[PBEsol] Pb₃CdS₂Se₂(112̄0) slab (R3̄m, no. 166), slab thickness = 4.2 Å: EA = 3.2 eV